r2SCAN gives an O atom (bonded to 1 In, 1 Ga and 1 Zn; 3.73 Å from the defect) at an O vacancy holding two H (charge +2; as one H on metal and a hydroxyl; the missing O was bonded to 2 In, 1 Ga and 1 Zn; nearest metals Ga at 2.0 Å, In at 2.2 Å, Zn at 2.5 Å, In at 2.5 Å and Zn at 3.2 Å) in amorphous InGaZnO4 (remark: not checked against measurements; a learned potential made the glass; without the cell's charged background, about 0.2 eV higher per unit of positive charge; with the core hole its sign may differ) an initial-state oxygen 1s core-electron binding energy minus its mean value in the film without defects of -0.09 eV and a ΔEB(O 1s, initial state) with respect to the same site in the defect-free cell of 0.21 eV. r2SCAN on r2SCAN+rVV10 geometries predicts that a C atom (in C4H10AlO; bonded to 3 H and Al) of reacted AlMe2(OiPr) (split into C4H10AlO (on Ir and O) and CH3 (on O)) on Ir(111)-(2×2) with 0.25 ML of O in fcc sites (coverage 0.98 per nm²) (remark: other products may be lower) has a Bader atomic charge q(C) in the electronic ground state of -0.75 e, a Bader atomic charge q(C) in the core-hole final state, hole charge counted of -1.35 e and a screening electrons gained by the adsorbate with the core hole (Bader count, which overstates charge transfer) of 0.39. r2SCAN+rVV10//rev-vdW-DF2 predicts that atomic N adsorbed on Mo(110) precovered with 10.7 O per nm² (1.12 nm² cell) (remark: the same calculation in rev-vdW-DF2 missed its lab check on clean surfaces; the layer rearranges into a higher form than its reference, and a lower one may exist; the layer has a lower arrangement that the search missed) has a formation energy with NH3(g) and H2(g) as reference states of -0.74 eV and a ΔΔE_ads vs. clean surface (positive = weaker binding) of 0.22 eV. ωB97X-D3(BJ) predicts that gaseous TaClBr2 (name: dibromochlorotantalum) (remark: a ground state's spin is unsure) has a harmonic wavenumber of normal mode 1 of 6 in order of increasing frequency of 38 1/cm, a harmonic wavenumber of normal mode 2 of 6 in order of increasing frequency of 57 1/cm, a harmonic wavenumber of normal mode 3 of 6 in order of increasing frequency of 65 1/cm, a harmonic wavenumber of normal mode 4 of 6 in order of increasing frequency of 264 1/cm, a harmonic wavenumber of normal mode 5 of 6 in order of increasing frequency of 265 1/cm and a harmonic wavenumber of normal mode 6 of 6 in order of increasing frequency of 416 1/cm.